Calculated properties

Calculations on an In atom (bonded to 6 O; 3.50 Å from the defect) at interstitial H (charge +1; as a hydroxyl; nearest metals In at 2.5 Å, In at 2.5 Å, In at 2.6 Å, In at 2.9 Å and Ga at 3.0 Å) in amorphous In-Ga oxide (In:Ga = 2:1) with LAK on r²SCAN geometries (remark: such values missed their lab check, which had only other elements; a learned potential made the glass) yield a ¹¹⁵In quadrupolar coupling constant C_Q of -240 MHz.
Calculations on an In atom (bonded to 5 O and 1 H; to 5 O without the defect; 1.99 Å from the defect) at interstitial H (charge -1; as H on metal; nearest metals In at 1.9 Å, In at 2.0 Å, Zn at 2.7 Å, In at 3.2 Å and In at 3.4 Å) in amorphous indium zinc oxide with an atomic In:Zn ratio of 5:1 with r2SCAN meta-GGA (remark: such values missed their lab check, which had only other elements; a learned potential made the glass; usually not the lowest form at this charge) yield a ¹¹⁵In quadrupolar coupling constant C_Q of 180 MHz and an EFG asymmetry parameter η of 0.83.
Calculations on an In atom (bonded to 5 O and 1 H; to 5 O without the defect; 2.02 Å from the defect) at two interstitial H from a split H2 (charge 0; as one H on metal and a hydroxyl; the metals nearest to either H are In at 1.9 Å, In at 2.0 Å, In at 2.5 Å, In at 2.6 Å and In at 2.7 Å) in a-InGaZnO (In:Ga:Zn = 10:1:1) with HSE06 on r²SCAN geometries (remark: such values missed their lab check, which had only other elements; a learned potential made the glass; the sign means little, as η is near 1) yield a ¹¹⁵In quadrupolar coupling constant C_Q of -223 MHz.
Calculations on an In atom (bonded to 5 O; to 6 O without the defect; 2.12 Å from the defect) at an O vacancy (charge 0; the missing O was bonded to 3 In and 1 Zn; nearest metals In at 1.6 Å, In at 2.1 Å, In at 2.4 Å, Zn at 2.7 Å and In at 3.7 Å) in amorphous indium zinc oxide with an atomic In:Zn ratio of 2:1 with HSE06 on r²SCAN geometries (remark: such values missed their lab check, which had only other elements; a learned potential made the glass; it may ionize in a larger cell) yield a ¹¹⁵In quadrupolar coupling constant C_Q of 199 MHz.
Calculations on an In atom (with a share of the trapped electrons; neighbours O at 2.11, 2.23, 2.27 and 2.30 Å; nearest metal In at 2.82 Å; 4.13 Å from the defect) at interstitial H (charge -1; as a hydroxyl; nearest metals Ga at 2.5 Å, Ga at 2.6 Å, In at 2.7 Å, In at 3.2 Å and Ga at 3.2 Å) in amorphous indium gallium oxide with an atomic In:Ga ratio of 1:2 with r2SCAN meta-GGA (remark: such values missed their lab check, which had only other elements; a learned potential made the glass; metals trap two of the electrons, and in HSE06 such forms are almost never as stable as charge +1) yield a ¹¹⁵In quadrupolar coupling constant C_Q of -339 MHz and an EFG asymmetry parameter η of 0.54.
Calculations on an In atom (bonded to 6 O; 3.47 Å from the defect) at interstitial H (charge -1; as a hydroxyl; nearest metals Ga at 2.6 Å, In at 2.7 Å, In at 2.8 Å, In at 3.0 Å and In at 3.4 Å) in amorphous In-Ga-Zn oxide (In:Ga:Zn = 3:2:1) with r2SCAN meta-GGA (remark: such values missed their lab check, which had only other elements; a learned potential made the glass; it may ionize in a larger cell; metals trap two of the electrons, and in HSE06 such forms are almost never as stable as charge +1) yield a ¹¹⁵In quadrupolar coupling constant C_Q of -231 MHz and an EFG asymmetry parameter η of 0.69.
With r2SCAN meta-GGA, we obtain for an In atom (with a share of the trapped electrons; neighbours O at 2.14, 2.15, 2.18 and 2.32 Å; nearest metal Ga at 2.59 Å; 2.27 Å from the defect) at an O vacancy holding one H (charge -1; as H on metal; the missing O was bonded to 2 In, 1 Ga and 1 Zn; nearest metals Zn at 2.0 Å, Ga at 2.1 Å, In at 2.3 Å, In at 2.5 Å and In at 3.2 Å) in amorphous In-Ga-Zn oxide (In:Ga:Zn = 3:1:1) (remark: such values missed their lab check, which had only other elements; a learned potential made the glass; it may ionize in a larger cell; metals trap two of the electrons, and in HSE06 such forms are almost never as stable as charge +1) a ¹¹⁵In quadrupolar coupling constant C_Q of 353 MHz and an EFG asymmetry parameter η of 0.75.